With r2SCAN, we obtain for Ti<sub>3</sub>PtPd<sub>2</sub>Ge<sub>3</sub> (titanium platinum palladium germanide) (space group Amm2) an average DOS within approximately ±0.2 eV of the Fermi level of 0.472 states/eV per atom. Calculations on TaW<sub>6</sub> intermetallic (space group I4/mmm) with GFN1-xTB (tight binding) yield an elastic stiffness coefficient c<sub>44</sub> of 181.7 GPa. Calculations on HgZnSe2 (space group R3m) with optB86b-vdW yield a minimum optical phonon frequency ω<sub>min</sub> at the Γ point (imaginary modes negative) of 27.44 cm^-1. With GFN1-xTB (tight binding), we obtain for spinel MgGa2O4 (space group Fd-3m) an atomic volume of 11.0 Å³/atom. Calculations on GaAl2InO6 (space group Cm) with PBE yield a calculated minimum vertical band gap of 2.196 eV. Calculations on SnSiGe2 (space group Pm) (Pm order with 44% unlike pairs) with PBE yield an average DOS within approximately ±0.4 eV of the Fermi level of 0.074 states/eV per atom and an E − E(Pm order, 56% unlike pairs) of 16.02 meV atom⁻¹. Calculations on Pb<sub>4</sub>CI<sub>4</sub> (space group I4/mmm) (on the lattice of Ca4CI4) with PBEsol yield an average DOS within approximately ±0.2 eV of the Fermi level of 0.276 states/eV per atom. Calculations on AlB2-type hafnium diboride (space group P6/mmm) (+1.5% uniaxial strain along [0001]) with PBEsol yield a mean strain normal to the load axis of -0.279 %. With PBE, we obtain for Na2CO3 (space group C2/m) an effective mass of electrons of 0.61 m0. With PBEsol, we obtain for Co3Ni5Si3Ge (space group Pm) an atomic volume of 10.7 Å³/atom. Calculations on Sc<sub>2</sub>Sb<sub>2</sub>SeTe<sub>5</sub> (space group Pm) with PET-MAD-S 1.6 (machine-learned potential) yield a minimum optical phonon frequency ω<sub>min</sub> at the Γ point (imaginary modes negative) of 43.29 cm^-1. When Mg2Sn (Fm-3m) at ambient pressure is measured, the smallest direct gap is 1.2 eV. With r2SCAN, we obtain for antifluorite magnesium stannide (space group Fm-3m) (at 2 GPa) a calculated minimum vertical band gap of 2.203 eV. Calculations on Mg3ZnO4 (space group Cmmm) with PBEsol yield a formation energy of -2.42 eV per atom. With HSE06@PBE, we obtain for TaSbO<sub>5</sub> (space group P2/m) a calculated band gap of 2.56 eV. With HSE06@PBE, we obtain for CdMgTe<sub>2</sub> (cadmium magnesium telluride) (space group P3m1) (+0.8% biaxial strain in the (0001) plane) a calculated band gap of 2.08 eV. With MACE-MPA-0 (machine-learned potential), we obtain for HfZrSrBaO<sub>6</sub> (space group F-43m) an atomic volume of 14.8 Å³/atom.